compound  case  theory  remark  H–O separation at the saddle point for the bond that forms [Å]  O–Si separation at the saddle point for the bond that forms [Å]  O–H separation at the saddle point for the bond that breaks [Å]  O–Si separation at the saddle point for the bond that breaks [Å]  lower bound on the imaginary frequency of the transition state [cm⁻¹]
methylated amorphous SiO$_{2}$ with 2.8 Si-CH$_{3}$/nm² and 1.4 OH/nm² (model of SiOCH)  reaction AcOH → OAc* + H* (by O-H scission, opening one of the surface's Si-O bonds; AcOH = acetic acid), slab cell with a surface area of 1.45 nm²  r2SCAN+rVV10  one patch of a glass that a learned potential made; the slab may have a lower form  1.23  1.85  1.17  1.88  848